Calculated properties

The reaction Mo(cht)(CO)3 → Mo(cht)(CO)2* + CO* (Mo(cht)(CO)3 = tricarbonyl(cycloheptatriene)molybdenum) at a full inhibitor layer of pyridine (bound by pyridine → C5H4N* + ½ H2; 4.6 per nm²) on bare Mo(110) (1.54 nm² cell, gas at 10 Pa) was studied in transition-state theory on optB88-vdW//r²SCAN+rVV10 (remark: not checked against measurements; a spectator ligand has slipped on or left its metal; from a constrained structure, not a true saddle; the inhibitors move aside, over an unknown barrier; the top may be a constrained point on the way into the layer; with estimated vibrations), where its Arrhenius activation energy of the reaction from the adsorbed state (250 °C) equals 3.35 eV, its log10 of the rate constant of the reaction from the adsorbed state in s⁻¹ (250 °C) equals -21.6, its log10 of the reverse rate constant in s⁻¹ (250 °C) equals -18.1 and its log10 of the reaction probability per collision (250 °C) equals -33.6. The reaction O-H* + Ru(EtCp)2 → O-Ru(EtCp)* + EtCpH (Ru(EtCp)2 = bis(ethylcyclopentadienyl)ruthenium) at a full inhibitor layer of (dimethylamino)trimethylsilane (bound by SiMe3(NMe2) + H* → SiC3H9* + C2H7N; 0.7 per nm²) on SiOCH, modeled as methylated amorphous SiO₂ with 2.8 Si-CH₃ and 1.4 OH per nm² (10 Pa gas pressure, 1.45 nm² cell) was studied in transition-state theory on optB88-vdW//r²SCAN+rVV10 (remark: not checked against measurements; one patch of a glass that a learned potential made; the slab may have a lower form; with estimated vibrations), where its Arrhenius activation energy of the reaction from the adsorbed state (250 °C) equals 2.22 eV, its log10 of the rate constant of the reaction from the adsorbed state in s⁻¹ (250 °C) equals -8.2, its log10 of the reverse rate constant in s⁻¹ (250 °C) equals 7.6, its Arrhenius activation energy of desorption of the gaseous product (250 °C) equals 1.38 eV, its log10 of the rate constant of desorption of the gaseous product in s⁻¹ (250 °C) equals 5.9 and its log10 of the reaction probability per collision (250 °C) equals -19.7. Within transition-state theory on r²SCAN+rVV10, the reaction N-H* + MoCl5 → N-MoCl4* + HCl on amorphous Si₃N₄ bearing 4.3 fluorine atoms and 4.3 NH groups per square nanometer (10 Pa gas pressure, 1.16 nm² cell) (remark: this method missed its lab check on sticking probabilities; its edge-sharing tetrahedra may be unusually reactive; one patch of a glass that a learned potential made; the slab has a lower form) is found to have a Arrhenius activation energy of the reaction from the adsorbed state (250 °C) of 0.78 eV, a log10 of the prefactor of the reaction from the adsorbed state in s⁻¹ (250 °C) of 13.0, a log10 of the rate constant of the reaction from the adsorbed state in s⁻¹ (250 °C) of 5.5, a log10 of the reverse rate constant in s⁻¹ (250 °C) of 4.5 and a log10 of the reaction probability per collision (250 °C) of -3.7. Within transition-state theory on rev-vdW-DF2//r²SCAN+rVV10, the reaction O-H* + Mo(PhEt)2 → O-Mo(PhEt)(PhEt·H)* (Mo(PhEt)2 = bis(ethylbenzene)molybdenum) at a full inhibitor layer of (dimethylamino)trimethylsilane (bound by SiMe3(NMe2) + H* → SiC3H9* + C2H7N; 2.7 per nm²), less one molecule per cell, on non-crystalline Al₂O₃ with 7.2 surface OH groups per square nanometer (10 Pa gas pressure, 1.11 nm² cell) (remark: not checked against measurements; crowded by its periodic images; one patch of a glass that a learned potential made; the slab has a lower form; with estimated vibrations) is found to have a Arrhenius activation energy of the reaction from the adsorbed state (250 °C) of 1.62 eV, a log10 of the rate constant of the reaction from the adsorbed state in s⁻¹ (250 °C) of -3.3 and a log10 of the forward rate per site in s⁻¹, ignoring the reverse reaction (250 °C) of -10.8. The reaction MoOF4 → MoOF3* + F* on bare copper(111) (10 Pa gas pressure, 0.88 nm² cell) was studied in transition-state theory on optB88-vdW//r²SCAN+rVV10 (remark: r2SCAN+rVV10 missed its lab check on sticking probabilities; the saddle may be that of another motion), where its Arrhenius activation energy of the reaction from the adsorbed state (250 °C) equals 0.78 eV, its log10 of the rate constant of the reaction from the adsorbed state in s⁻¹ (250 °C) equals 5.1, its log10 of the reverse rate constant in s⁻¹ (250 °C) equals 11.2 and its log10 of the forward rate per site in s⁻¹, ignoring the reverse reaction (250 °C) equals -0.6. The reaction MoOF5* + H2 → MoHOF4* + HF on amorphous HfO₂ surface with 6.7 OH groups per nm² on which MoF₆ has dissociated into adsorbed MoF₅ and F (one O atom moves from the surface to Mo as the product relaxes) (10 Pa gas pressure, 1.19 nm² cell) was studied in transition-state theory on optB88-vdW//r²SCAN+rVV10 (remark: not checked against measurements; a higher saddle may lie on the way; an unconfirmed saddle; one patch of a glass that a learned potential made; the precursor's own reaction is doubtful; with estimated vibrations), where its Arrhenius activation energy of the reaction from the adsorbed state (250 °C) equals 1.42 eV, its log10 of the rate constant of the reaction from the adsorbed state in s⁻¹ (250 °C) equals -1.8, its log10 of the reverse rate constant in s⁻¹ (250 °C) equals 10.6 and its log10 of the reaction probability per collision (250 °C) equals -15.3. Within transition-state theory on r²SCAN+rVV10, the reaction O-H* + Mo(NtBu)2(NMe2)2 → O-Mo(NtBu)2(NMe2)* + HNMe2 (Mo(NtBu)2(NMe2)2 = bis(tert-butylimido)bis(dimethylamido)molybdenum) on Cu₂O(100) with bridging OH at an areal density of 5.6/nm², standing in for copper's native oxide (10 Pa gas pressure, 1.43 nm² cell) (remark: this method missed its lab check on sticking probabilities) is found to have a Arrhenius activation energy of the reaction from the adsorbed state (250 °C) of 0.26 eV, a log10 of the prefactor of the reaction from the adsorbed state in s⁻¹ (250 °C) of 10.8, a log10 of the rate constant of the reaction from the adsorbed state in s⁻¹ (250 °C) of 8.3, a log10 of the reverse rate constant in s⁻¹ (250 °C) of 4.3 and a log10 of the reaction probability per collision (250 °C) of -0.6. Within transition-state theory on optB88-vdW//r²SCAN+rVV10, the reaction [C2H3O2]* + HfCl4 → Cl* + [C2H3O2]HfCl3* at a full inhibitor layer of acetic acid (bound by AcOH + OH* → C2H3O2* + H2O; 4.1 per nm²) on amorphous MoO3 with 4.1 OH per nm² (a model of molybdenum's native oxide) (1.46 nm² cell, gas at 10 Pa) (remark: not checked against measurements; a lower path may exist; a structure isn't fully relaxed; from a constrained structure, not a true saddle; one patch of a glass that a learned potential made; other bonds change too; the reference layer relaxed to a lower form; with estimated vibrations) is found to have a Arrhenius activation energy of the reaction from the adsorbed state (250 °C) of 0.87 eV, a log10 of the rate constant of the reaction from the adsorbed state in s⁻¹ (250 °C) of 4.7 and a log10 of the forward rate per site in s⁻¹, ignoring the reverse reaction (250 °C) of 3.0. The reaction O-H* + Hf(NMe2)4 → O-Hf(NMe2)3* + HNMe2 (Hf(NMe2)4 = tetrakis(dimethylamido)hafnium) at a full inhibitor layer of (dimethylamino)trimethylsilane (bound by SiMe3(NMe2) + H* → SiC3H9* + C2H7N; 2.7 per nm²), less one molecule per cell, on a-WO₃ surface (4.1 OH nm⁻²) representing the native oxide of tungsten (10 Pa gas pressure, 1.46 nm² cell) was studied in transition-state theory on optB88-vdW//r²SCAN+rVV10 (remark: not checked against measurements; from a constrained structure, not a true saddle; may be too low, as electrons probably enter the slab's coarsely sampled conduction band; one patch of a glass that a learned potential made; the top may be a constrained point on the way into the layer; with estimated vibrations), where its Arrhenius activation energy of the reaction from the adsorbed state (250 °C) equals 1.49 eV, its log10 of the rate constant of the reaction from the adsorbed state in s⁻¹ (250 °C) equals -4.8, its log10 of the reverse rate constant in s⁻¹ (250 °C) equals 5.6 and its log10 of the reaction probability per collision (250 °C) equals -15.0. The reaction O-H* + Hf(NMe2)4 → O-Hf(NMe2)3* + HNMe2 (Hf(NMe2)4 = tetrakis(dimethylamido)hafnium) at a full inhibitor layer of aniline (bound by aniline + OH* → C6H6N* + H2O; 3.9 per nm²), less one molecule per cell, on non-crystalline Ta₂O₅ with 4.7 surface OH groups per square nanometer (10 Pa gas pressure, 1.27 nm² cell) was studied in transition-state theory on HSE06-D3(BJ)//r²SCAN+rVV10 (remark: not checked against measurements; from a constrained structure, not a true saddle; one patch of a glass that a learned potential made; the slab has a lower form; the top may be a constrained point on the way into the layer; with estimated vibrations), where its Arrhenius activation energy of the reaction from the adsorbed state (250 °C) equals 0.29 eV, its log10 of the rate constant of the reaction from the adsorbed state in s⁻¹ (250 °C) equals 5.6, its log10 of the reverse rate constant in s⁻¹ (250 °C) equals 2.7 and its log10 of the reaction probability per collision (250 °C) equals -6.7. Within transition-state theory on rev-vdW-DF2//r²SCAN+rVV10, the reaction HfCl4 → HfCl3* + Cl* at a full inhibitor layer of bis(dimethylamino)dimethylsilane (bound by SiMe2(NMe2)2 → SiC6H17N2* + ½ H2; 1.2 per nm²), less one molecule per cell, on bare Pt(111) (1.67 nm² cell, gas at 10 Pa) (remark: not checked against measurements; an unconfirmed saddle; with estimated vibrations) is found to have a Arrhenius activation energy of the reaction from the adsorbed state (250 °C) of 0.43 eV, a log10 of the rate constant of the reaction from the adsorbed state in s⁻¹ (250 °C) of 9.0, a log10 of the reverse rate constant in s⁻¹ (250 °C) of 10.4 and a log10 of the forward rate per site in s⁻¹, ignoring the reverse reaction (250 °C) of 4.1. The reaction Mo(cht)(CO)3 → C10H7MoO3* + H* (by C-H scission; Mo(cht)(CO)3 = tricarbonyl(cycloheptatriene)molybdenum) at a full inhibitor layer of trimethoxy(propyl)silane (bound by Si(nPr)(OMe)3 → SiC5H13O2* + CH2O* + ½ H2; 2.0 per nm²), less one molecule per cell, on bare tungsten(110) (10 Pa gas pressure, 1.48 nm² cell) was studied in transition-state theory on r²SCAN+rVV10 (remark: not checked against measurements; the reference layer relaxed to a lower form; with estimated vibrations), where its Arrhenius activation energy of the reaction from the adsorbed state (250 °C) equals 1.29 eV, its log10 of the prefactor of the reaction from the adsorbed state in s⁻¹ (250 °C) equals 13.1, its log10 of the rate constant of the reaction from the adsorbed state in s⁻¹ (250 °C) equals 0.6, its log10 of the reverse rate constant in s⁻¹ (250 °C) equals 4.9 and its log10 of the reaction probability per collision (250 °C) equals 0.0. The reaction MoCl4* + H2 → MoHCl3* + HCl on amorphous TiO₂ with 4.1 OH nm⁻² after the reaction O-H* + MoCl₅ → O-MoCl₄* + HCl (10 Pa gas pressure, 1.46 nm² cell) was studied in transition-state theory on rev-vdW-DF2//r²SCAN+rVV10 (remark: not checked against measurements; one patch of a glass that a learned potential made), where its Arrhenius activation energy of the reaction from the adsorbed state (250 °C) equals 1.23 eV, its log10 of the rate constant of the reaction from the adsorbed state in s⁻¹ (250 °C) equals 0.1, its log10 of the reverse rate constant in s⁻¹ (250 °C) equals 12.4, its Arrhenius activation energy of desorption of the gaseous product (250 °C) equals 0.44 eV, its log10 of the rate constant of desorption of the gaseous product in s⁻¹ (250 °C) equals 11.2 and its log10 of the reaction probability per collision (250 °C) equals -14.5. The reaction Ru(EtCp)2 → C14H17Ru* + H* (by C-H scission; Ru(EtCp)2 = bis(ethylcyclopentadienyl)ruthenium) at a full inhibitor layer of benzenethiol (bound by PhSH → C6H5* + S* + ½ H2; 1.9 per nm²), less one molecule per cell, on bare ruthenium(0001) (10 Pa gas pressure, 1.57 nm² cell) was studied in transition-state theory on rev-vdW-DF2//r²SCAN+rVV10 (remark: not checked against measurements; an unconfirmed saddle; the inhibitors move aside, over an unknown barrier; with estimated vibrations), where its Arrhenius activation energy of the reaction from the adsorbed state (250 °C) equals 1.15 eV, its log10 of the rate constant of the reaction from the adsorbed state in s⁻¹ (250 °C) equals 2.0 and its log10 of the reaction probability per collision (250 °C) equals -1.4. Within transition-state theory on rev-vdW-DF2//r²SCAN+rVV10, the reaction HfCl4 → HfCl3* + Cl* at a full inhibitor layer of acetylacetone (enol) (bound by Hacac → C5H7O2* + H*; 2.6 per nm²) on bare C54-TiSi2(001) (1.57 nm² cell, gas at 10 Pa) (remark: not checked against measurements; an unconfirmed saddle; other bonds change too; the inhibitors move aside, over an unknown barrier; the slab has a lower form; with estimated vibrations) is found to have a Arrhenius activation energy of the reaction from the adsorbed state (250 °C) of 1.01 eV, a log10 of the rate constant of the reaction from the adsorbed state in s⁻¹ (250 °C) of 3.4, a log10 of the reverse rate constant in s⁻¹ (250 °C) of 9.3 and a log10 of the forward rate per site in s⁻¹, ignoring the reverse reaction (250 °C) of -7.4. Within transition-state theory on HSE06-D3(BJ)//r²SCAN+rVV10, the reaction PH2(tBu) → PH(tBu)* + H* (PH2(tBu) = (tert-butyl)phosphine) on p(2×2) asymmetric-dimer structure of clean Si₀.₅Ge₀.₅(100) (10 Pa gas pressure, 1.22 nm² cell) (remark: r2SCAN+rVV10 missed its lab check on sticking probabilities; a lower path may exist; one random arrangement of the alloy) is found to have a Arrhenius activation energy of the reaction from the adsorbed state (250 °C) of 0.93 eV, a log10 of the rate constant of the reaction from the adsorbed state in s⁻¹ (250 °C) of 3.8, a log10 of the reverse rate constant in s⁻¹ (250 °C) of 2.2 and a log10 of the forward rate per site in s⁻¹, ignoring the reverse reaction (250 °C) of 3.7. Within transition-state theory on rev-vdW-DF2//r²SCAN+rVV10, the reaction Ru(EtCp)2 → C14H17Ru* + H* (by C-H scission; Ru(EtCp)2 = bis(ethylcyclopentadienyl)ruthenium) at a full inhibitor layer of 3-hexyne (bound by hexyne → C6H9* + ½ H2; 3.4 per nm²), less one molecule per cell, on bare cobalt(0001) (10 Pa gas pressure, 1.47 nm² cell) (remark: not checked against measurements; with estimated vibrations) is found to have a Arrhenius activation energy of the reaction from the adsorbed state (250 °C) of 0.84 eV, a log10 of the rate constant of the reaction from the adsorbed state in s⁻¹ (250 °C) of 5.0, a log10 of the reverse rate constant in s⁻¹ (250 °C) of 7.8 and a log10 of the reaction probability per collision (250 °C) of -7.4. Within transition-state theory on rev-vdW-DF2//r²SCAN+rVV10, the reaction RuO4 → RuO3* + O* at a full inhibitor layer of trichloro(propyl)silane (bound by Si(nPr)Cl3 → SiC3H7Cl2* + Cl*; 1.7 per nm²) on pristine TiN(100) (10 Pa gas pressure, 1.78 nm² cell) (remark: not checked against measurements; its electronic state is in doubt; with estimated vibrations) is found to have a Arrhenius activation energy of the reaction from the adsorbed state (250 °C) of 1.62 eV, a log10 of the rate constant of the reaction from the adsorbed state in s⁻¹ (250 °C) of -2.5, a log10 of the reverse rate constant in s⁻¹ (250 °C) of 9.4 and a log10 of the forward rate per site in s⁻¹, ignoring the reverse reaction (250 °C) of -2.5.